Simulation summary

La6PS5 (C2/m) / r²SCAN+rVV10 / elastic tensor component C11 143 GPa / elastic tensor component C12 46.4 GPa / elastic tensor component C13 66.7 GPa / elastic tensor component C22 143 GPa / elastic tensor component C23 67.0 GPa / elastic tensor component C33 122 GPa
Sn2AuMn (P-3m1) / r2SCAN meta-GGA / main component Vzz of the EFG tensor at Mn -3.75 ×10²¹ V/m² / η of the EFG at Mn 0.00 / modulus of the manganese nuclear quadrupole coupling e²Qq/h 29.9 MHz / maximum manganese nuclear quadrupole resonance (NQR) frequency 8.98 MHz / main component Vzz of the EFG tensor at Sn 9.00 ×10²¹ V/m² / η of the EFG at Sn 0.00